Computed values

DFT-PBEsol gives Zn3Sb2 (Pn-3m) (at 1.5 GPa) a cell volume per atom of 23.7 A^3/atom.